DFT-r2SCAN run on Mg2TiSiO6 (R3) finished: lattice parameter a = 4.915 Å, unit-cell edge length c = 13.55 Å, mass per unit volume = 3.876 g/cc, mean nearest-neighbour distance = 1.854 Å
DFT-PBEsol run on InGaAl2Sb4 (Pm), ε_[001] = -1%, uniaxial finished: lattice parameter a = 7.631 Å, unit cell dimension b = 4.433 Å, unit-cell edge length c = 7.571 Å, mass per unit volume = 4.977 g/cc, mean nearest-neighbour distance = 2.672 Å, shortest Al–X distance (X in the first shell) = 2.655 Å
DFT-PBEsol run on SrVBi2 (I4/mmm) finished: lattice parameter a = 4.546 Å, unit-cell edge length c = 22.42 Å, mass per unit volume = 7.979 g/cc, mean nearest-neighbour distance = 3.076 Å, shortest Bi–X distance (X in the first shell) = 2.810 Å, longest Bi–neighbour distance in the first coordination sphere = 3.487 Å
DFT-PBEsol run on InGa2Al2Sb5 (Imm2), (100)-plane biaxial strain: +1% finished: lattice parameter a = 4.371 Å, unit cell dimension b = 4.445 Å, unit-cell edge length c = 31.35 Å, mass per unit volume = 5.000 g/cc, mean nearest-neighbour distance = 2.688 Å, shortest Sb–X distance (X in the first shell) = 2.663 Å